With DFT-HSE06, we obtain for Mg2ScN2H in R3m a calculated minimum direct band gap of 3.70 eV.